First-principles data

Q: What does DFT (r2SCAN) give for the recoil ejection of O from the surface of rearranged form of fluorinated wurtzite ZnO(10-10), with F (θ = 50° from the outward normal, φ random over open azimuths, O with 3 O-Zn surface bonds sitting 1.73 Å beneath the highest atom, 1.34 nm² cell, T = 0 K)?
A: The mean length of its O–Zn bonds with the surface prior to the kick is 1.89 Å, the QTAIM charge of the kicked O atom prior to the kick is -1.20 e and the avg. Bader charge (bonded Zn neighbors, pre-kick) is 1.35 e.